Calculations on AgHf2Ti [P4/mmm, no. 123] with r²SCAN yield a volume per atom of 19.5 Å³ per atom.
Calculations on PbSi2Ge3 [P3m1, no. 156] with PET-OMAD-S (machine-learned potential) yield a Hill shear modulus of 26.47 GPa, an E_VRH of 69.06 GPa, a second-order elastic constant C11 of 94.45 GPa, a second-order elastic constant C12 of 42.46 GPa, a second-order elastic constant C13 of 34.97 GPa and a second-order elastic constant C33 of 116.9 GPa.